DFT results

Task: estimate the r2SCAN meta-GGA result for Sc3Zr in P4/mmm (remark: doubtful).
Answer: (ρλ)_c 15.07 10⁻¹⁶ Ω m²

Task: estimate the r2SCAN meta-GGA result for Hf2Au3Zn in P4mm.
Answer: (ρλ)_c 17.99 10⁻¹⁶ Ω m²

Q: What does r2SCAN meta-GGA give for BaAuAlGe2 in I4mm?
A: The (ρλ)_c is 24.30 10⁻¹⁶ Ω m².

Task: estimate the DFT (PBEsol) result for Sc2InTe in R3m (on the lattice of Sc2InSe).
Answer: (ρλ)_c 25.52 10⁻¹⁶ Ω m²

Q: What does r2SCAN meta-GGA give for SrGa3Al in I4mm?
A: The (ρλ)_c is 56.72 10⁻¹⁶ Ω m².

Task: estimate the DFT (PBEsol) result for Ti4AuCu in P4/mmm (on the lattice of Ti4NiCu).
Answer: (ρλ)_c 23.06 10⁻¹⁶ Ω m²

Q: What does r2SCAN meta-GGA give for BaMg2AgSi in I4mm?
A: The (ρλ)_c is 19.33 10⁻¹⁶ Ω m².

Q: What does r2SCAN meta-GGA give for Ru5Rh in P-62m?
A: The (ρλ)_c is 5.130 10⁻¹⁶ Ω m².